Pd$_{5}$MgSrP$_{2}$ (P4/mmm) / DFT (r2SCAN) / elastic modulus c$_{11}$: 182 GPa / elastic modulus c$_{12}$: 76.6 GPa / elastic modulus c$_{13}$: 112 GPa / elastic modulus c$_{33}$: 184 GPa / elastic modulus c$_{44}$: 79.9 GPa / elastic modulus c$_{66}$: 45.8 GPa
Ni$_{6}$Si$_{5}$ (P2$_{1}$/m) / DFT (r2SCAN) / elastic modulus c$_{44}$: 122 GPa / elastic modulus c$_{55}$: 86.6 GPa / elastic modulus c$_{66}$: 112 GPa / elastic modulus c$_{15}$: -19.8 GPa / elastic modulus c$_{25}$: -6.9 GPa / elastic modulus c$_{35}$: 4.3 GPa
Sn$_{6}$NiLa$_{2}$ (Amm2) / DFT (r2SCAN) / elastic modulus c$_{11}$: 105 GPa / elastic modulus c$_{12}$: 43.6 GPa / elastic modulus c$_{13}$: 37.2 GPa / elastic modulus c$_{22}$: 122 GPa / elastic modulus c$_{23}$: 36.5 GPa / elastic modulus c$_{33}$: 128 GPa
TiAg$_{6}$F$_{12}$ (R$\bar{3}$) / DFT (r2SCAN) / elastic modulus c$_{11}$: 73.0 GPa / elastic modulus c$_{12}$: 53.4 GPa / elastic modulus c$_{13}$: 53.8 GPa / elastic modulus c$_{33}$: 86.2 GPa / elastic modulus c$_{44}$: 7.1 GPa / elastic modulus c$_{14}$: 0.0 GPa
NbIrP (P-62m) / DFT (r2SCAN) / elastic modulus c$_{11}$: 404 GPa / elastic modulus c$_{12}$: 208 GPa / elastic modulus c$_{13}$: 188 GPa / elastic modulus c$_{33}$: 324 GPa / elastic modulus c$_{44}$: 119 GPa
NiW (P2$_{1}$/m) / DFT (r2SCAN) / elastic modulus c$_{11}$: 525 GPa / elastic modulus c$_{12}$: 173 GPa / elastic modulus c$_{13}$: 183 GPa / elastic modulus c$_{22}$: 456 GPa / elastic modulus c$_{23}$: 217 GPa / elastic modulus c$_{33}$: 420 GPa
lithium nitridoferrate(II) (P$\bar{1}$) / DFT (r2SCAN) / elastic modulus c$_{45}$: 3.8 GPa / elastic modulus c$_{46}$: 8.5 GPa / elastic modulus c$_{56}$: -2.6 GPa
AlPt$_{6}$Y$_{2}$ (C2/m) / DFT (r2SCAN) / elastic modulus c$_{44}$: 28.9 GPa / elastic modulus c$_{55}$: 46.3 GPa / elastic modulus c$_{66}$: 87.7 GPa / elastic modulus c$_{15}$: 8.1 GPa / elastic modulus c$_{25}$: -3.2 GPa / elastic modulus c$_{35}$: 12.7 GPa
Zn$_{8}$Ag (C2/m) / DFT (r2SCAN) / elastic modulus c$_{44}$: 44.5 GPa / elastic modulus c$_{55}$: 48.5 GPa / elastic modulus c$_{66}$: 35.5 GPa / elastic modulus c$_{15}$: 5.5 GPa / elastic modulus c$_{25}$: -6.6 GPa / elastic modulus c$_{35}$: -0.1 GPa
monocelsian (barium aluminosilicate) / DFT (r2SCAN) / elastic modulus c$_{11}$: 154 GPa / elastic modulus c$_{12}$: 43.9 GPa / elastic modulus c$_{13}$: 71.3 GPa / elastic modulus c$_{22}$: 189 GPa / elastic modulus c$_{23}$: 60.9 GPa / elastic modulus c$_{33}$: 125 GPa
CuTlPSe$_{3}$ (P2$_{1}$/c) / DFT (r2SCAN) / elastic modulus c$_{44}$: 19.9 GPa / elastic modulus c$_{55}$: 14.9 GPa / elastic modulus c$_{66}$: 21.2 GPa / elastic modulus c$_{15}$: -4.1 GPa / elastic modulus c$_{25}$: -5.2 GPa / elastic modulus c$_{35}$: -6.3 GPa
Ni4GeB (C2/c) / DFT (r2SCAN) (remark: elastically unstable) / elastic modulus c$_{44}$: 59.8 GPa / elastic modulus c$_{55}$: 80.6 GPa / elastic modulus c$_{66}$: 9.2 GPa / elastic modulus c$_{15}$: 16.7 GPa / elastic modulus c$_{25}$: 4.4 GPa / elastic modulus c$_{35}$: -2.2 GPa
CH$_{4}$O$_{7}$P$_{2}$Pu (P$\bar{1}$) / r2SCAN+rVV10 / elastic modulus c$_{24}$: 2.6 GPa / elastic modulus c$_{25}$: -1.2 GPa / elastic modulus c$_{26}$: -7.1 GPa / elastic modulus c$_{34}$: -7.1 GPa / elastic modulus c$_{35}$: -13.0 GPa / elastic modulus c$_{36}$: -6.8 GPa
C$_{28}$H$_{32}$N$_{2}$Si$_{2}$ (P$\bar{1}$) / r2SCAN+rVV10 / elastic modulus c$_{24}$: -8.2 GPa / elastic modulus c$_{25}$: 4.7 GPa / elastic modulus c$_{26}$: -7.5 GPa / elastic modulus c$_{34}$: -1.3 GPa / elastic modulus c$_{35}$: -1.1 GPa / elastic modulus c$_{36}$: -2.4 GPa
Ca3NiGe3 (C2/m) / DFT (r2SCAN) / elastic modulus c$_{11}$: 98.1 GPa / elastic modulus c$_{12}$: 32.8 GPa / elastic modulus c$_{13}$: 30.5 GPa / elastic modulus c$_{22}$: 126 GPa / elastic modulus c$_{23}$: 37.7 GPa / elastic modulus c$_{33}$: 120 GPa
Al$_{3}$Tb$_{2}$Si$_{2}$ (C2/m) / DFT (r2SCAN) / elastic modulus c$_{11}$: 195 GPa / elastic modulus c$_{12}$: 53.4 GPa / elastic modulus c$_{13}$: 30.8 GPa / elastic modulus c$_{22}$: 173 GPa / elastic modulus c$_{23}$: 64.6 GPa / elastic modulus c$_{33}$: 171 GPa
Fe$_{2}$CrV$_{3}$ (Cmmm) / DFT (r2SCAN) / elastic modulus c$_{11}$: 228 GPa / elastic modulus c$_{12}$: 46.6 GPa / elastic modulus c$_{13}$: 39.2 GPa / elastic modulus c$_{22}$: 231 GPa / elastic modulus c$_{23}$: 40.2 GPa / elastic modulus c$_{33}$: 224 GPa
CdPb$_{2}$TeO$_{6}$ (C2/c) / DFT (r2SCAN) / elastic modulus c$_{46}$: -7.1 GPa
V$_{2}$CrTe$_{4}$ (Cm) / DFT (r2SCAN) / elastic modulus c$_{44}$: 40.6 GPa / elastic modulus c$_{55}$: 32.4 GPa / elastic modulus c$_{66}$: 36.4 GPa / elastic modulus c$_{15}$: -7.9 GPa / elastic modulus c$_{25}$: 7.1 GPa / elastic modulus c$_{35}$: 9.1 GPa
Ti$_{2}$Cu$_{2}$Nd$_{2}$Ba$_{2}$O$_{11}$ (P4/mmm) / DFT (r2SCAN) / elastic modulus c$_{11}$: 307 GPa / elastic modulus c$_{12}$: 119 GPa / elastic modulus c$_{13}$: 83.4 GPa / elastic modulus c$_{33}$: 189 GPa / elastic modulus c$_{44}$: 71.3 GPa / elastic modulus c$_{66}$: 113 GPa
Zn$_{3}$Pt$_{2}$Ca$_{4}$ (C2/m) / DFT (r2SCAN) / elastic modulus c$_{46}$: -7.6 GPa
sodium magnesium fluoride (Pm$\bar{3}$m) / DFT (r2SCAN) / elastic modulus c$_{11}$: 166 GPa / elastic modulus c$_{12}$: 35.7 GPa / elastic modulus c$_{44}$: 39.5 GPa
C$_{2}$H$_{8}$Co$_{3}$O$_{10}$S$_{2}$ (P2$_{1}$/c) / r2SCAN+rVV10 / elastic modulus c$_{11}$: 70.9 GPa / elastic modulus c$_{12}$: 25.9 GPa / elastic modulus c$_{13}$: 38.8 GPa / elastic modulus c$_{22}$: 74.7 GPa / elastic modulus c$_{23}$: 38.1 GPa / elastic modulus c$_{33}$: 97.0 GPa
IrLaGeSi (Cmcm) / DFT (r2SCAN) / elastic modulus c$_{11}$: 176 GPa / elastic modulus c$_{12}$: 76.9 GPa / elastic modulus c$_{13}$: 79.6 GPa / elastic modulus c$_{22}$: 214 GPa / elastic modulus c$_{23}$: 98.6 GPa / elastic modulus c$_{33}$: 189 GPa